compound  space group  method  remark  formation energy from the elements [eV/atom]
ordered Ga0.2Al0.8As  R3m  AM05  doubtful: it includes the strain energy of another functional's geometry  -0.38
YRhAuCd  Pmmm  r2SCAN  -  -0.57
In2BNP2  Cm  r2SCAN  -  -0.17
Ga4InN4Sb  Cm  r2SCAN+SOC  doubtful: it includes the strain energy of another functional's geometry  -0.18